First-principles data

With DFT (r2SCAN), we obtain for Cs$_{3}$O$_{4}$Re (I$\bar{4}$2m, tetragonal) a ΔE$_{f}$ of -1.8 eV/atom. With PBEsol+DMFT, we obtain for W2CoPt5 (Amm2) a largest persistent d-electron local moment in the paramagnet of 0.372 Bohr magnetons, a largest unscreened (instantaneous) d-shell local moment of 1.525 Bohr magnetons and a mass enhancement factor of 1.208. Calculations on a neutral B vacancy defect (site 6 of 8) in B$_{8}$Co$_{3}$Fe$_{5}$ (Pm, monoclinic) (pure-element reservoirs, 32-atom supercell) with r2SCAN+rVV10 (remark: doubtful: it includes the strain energy of another functional's geometry) yield a defect formation energy of 1.1 eV. Calculations on Sb substituting for Ir in IrGe4 (P3121) (1 in 6) with hybrid DFT (HSE06) yield an electronic density of states near the Fermi level (within about 0.4 eV) of 0.242 states/eV per atom. With DFT (r2SCAN), we obtain for a neutral Ni vacancy defect (12-fold site) in B$_{2}$Ni$_{7}$Sc$_{3}$ (C2/m, monoclinic) (36-site supercell) an electronic density of states near the Fermi level (within about 0.4 eV) of 0.551 states/eV per atom. Calculations on a neutral Hg vacancy defect in Br$_{2}$HgO$_{2}$Sr$_{2}$ (C2/m, monoclinic) (28-site supercell) with MS-PBEl (remark: doubtful) yield a computed largest spacing between adjacent energy levels near the Fermi level of 2.482 eV. Calculations on FeCo2PdB4 (P-1) with HISS yield a computed electronic band gap of 0.0 eV. With DFT (LDA), we obtain for a neutral Cr interstitial in CrCdO6I (P312) (27-atom cell) (remark: not the ground state) a computed largest spacing between adjacent energy levels near the Fermi level of 0.480 eV and a computed occupied-unoccupied gap of 0.000 eV. Calculations on Nb3Ge2 (P4/mbm) with HSE03 yield a computed electronic band gap of 0.0 eV. Calculations on Sc3As2Te (C2/m) with hybrid DFT (HSE06) yield an electronic density of states near the Fermi level (within about 0.4 eV) of 0.285 states/eV per atom. With PET-MAD-S 1.6 (machine-learned potential), we obtain for a (110)-oriented surface of Cu$_{2}$In$_{4}$Sr$_{3}$ (C2/m, monoclinic) (thickness t = 4.3 Å) an E$_{surf}$ of 0.7 J/m2. Calculations on Al2SiS (I-42d) with DFT (r2SCAN) yield a ΔE$_{f}$ of -0.4 eV/atom. Calculations on a nanosheet of ordered Zr$_{0.25}$Ti$_{0.75}$Se$_{2}$ (R$\bar{3}$m, rhombohedral) (1L) with HSE06+D3(BJ) (remark: doubtful) yield a computed electronic band gap of 0.3 eV. Calculations on BaGa$_{2}$Ge$_{2}$ (I4/mmm, tetragonal) with HSE12s yield a computed electronic band gap of 0.0 eV. With DFT (r2SCAN), we obtain for the (001) surface of Pd3AuSn (C2/c) (6.9 Å film) an electronic density of states near the Fermi level (within about 0.2 eV) of 0.460 states/eV per atom. With DFT (r2SCAN), we obtain for AuGaSc (P31m, trigonal) an electronic density of states near the Fermi level (within about 0.4 eV) of 0.298 states/eV per atom. Calculations on a (010)-oriented surface of AgCuNiSn (Ama2, orthorhombic) (thickness t = 13.4 Å) with hybrid DFT (HSE06) yield a vacuum work function of 4.4 eV. Calculations on a (110)-oriented surface of RuTi$_{3}$ (Fm$\bar{3}$m, cubic) (thickness t = 6.6 Å) with PBEsol+DMFT yield a largest persistent d-electron local moment in the paramagnet of 0.806 Bohr magnetons, a largest unscreened (instantaneous) d-shell local moment of 1.837 Bohr magnetons and a mass enhancement factor of 1.453. With HSE06+D3, we obtain for a nanosheet of Sb$_{3}$ScSe$_{4}$Te$_{2}$ (Pm, monoclinic) (2 ML) a computed electronic band gap of 0.4 eV. Calculations on Ta2Co3Au2 (R-3m) with DFT-PBEsol yield a C33 of 297.1 GPa, a C44 of 57.58 GPa, a Poisson's ratio (Hill) of 0.368, a polycrystalline longitudinal sound velocity of 4.309 km/s, a speed of sound (shear waves, polycrystal) of 1.966 km/s and a Debye characteristic temperature from elastic data of 270.3 K. With DFT-PBEsol, we obtain for a (110) thin film of InPtZnZr (ca. 9 Å thick, outermost indium exchanged for cadmium) a mean nearest-neighbour distance of 2.717 angstrom, an out-of-plane distance between the outermost atoms of 7.803 angstrom and a distance from a substituent to the closest unsubstituted atom of the slab of 2.785 angstrom. With sX-LDA, we obtain for a (110)-oriented surface of Ag$_{2}$As$_{2}$Si (I$\bar{4}$2d, tetragonal) (thickness t = 9.6 Å) a computed electronic band gap of 1.4 eV. Calculations on a (11$\bar{2}$0)-oriented surface of As$_{3}$Cd$_{2}$KMg$_{2}$ (R$\bar{3}$m, rhombohedral) (thickness t = 8.8 Å) with PET-MAD-S 1.6 (machine-learned potential) yield an E$_{surf}$ of 0.5 J/m2. With DFT-PBEsol, we obtain for vanadium substituting for Bi in Bi$_{2}$O$_{9}$Si$_{3}$ (P6$_{3}$/m, hexagonal) (substitution level 1/4) a substitution energy of -0.4 eV.